DFT results

formula, symmetry, functional, result
Al4B10FeMn9Zn, Amm2, PBEsol, density 6.23 g/cm³; energy above competing phases 17 meV/atom; states at Fermi level 0.39 per eV per atom
CrFe2NiO6, R3, r2SCAN, density 5.48 g/cm³; energy above competing phases 58 meV/atom; cohesive energy 5.14 eV/atom; states at Fermi level 0.44 per eV per atom
BaMgTe4Ti, I-4, r2SCAN+rVV10, net magnetic moment 0.00 μB/atom
FeO3Tl, R3m, HSE06, computed band gap 1.73 eV